{"compound": "orthorhombic In3Au2Pd", "space_group": "Cmmm", "system": "under biaxial strain of -1% in the (100) plane", "method": "PBEsol", "volume [Å³/atom]": 20.8}
{"compound": "orthorhombic Co2SrO3", "space_group": "Cmmm", "method": "CHGNet 0.3.0 (machine-learned potential)", "remark": "doubtful: it relaxed to a cell whose proportions differ from the given one's by over 8%", "lowest optical phonon at the zone centre (negative if imaginary) [cm⁻¹]": 76.74}
{"compound": "TiNiSi2", "space_group": "P4/mmm", "system": "+2% uniaxial strain along [001]", "method": "TPSS", "density of states within about 0.2 eV of the Fermi level [states/eV per atom]": 0.483}
{"compound": "tetragonal Al2RhIr", "space_group": "P4/mmm", "method": "PBEsol", "bulk modulus [GPa]": 231}
{"compound": "silicon", "method": "GW (G0W0@PBE)", "calculated band gap [eV]": 1.19, "experimental value": "band gap 1.12 eV (adamantine, 300 K)"}
{"compound": "double perovskite Ba2MgTeO6", "method": "SevenNet-l3i5 (machine-learned potential)", "lowest optical phonon at the zone centre (negative if imaginary) [cm⁻¹]": 117.0}
{"compound": "α-tin monoxide", "system": "under biaxial strain of +1.5% in the (001) plane", "method": "LDA", "lowest optical phonon at the zone centre (negative if imaginary) [cm⁻¹]": 110.5}
{"compound": "trigonal Al2ScN3", "space_group": "P3m1", "system": "under biaxial strain of +2% in the (0001) plane, other dimensions fixed", "method": "PBEsol", "mean distance to the nearest neighbour [Å]": 1.942, "shortest distance from N to its first shell of neighbours [Å]": 1.906, "longest distance from N to its first shell of neighbours [Å]": 2.144}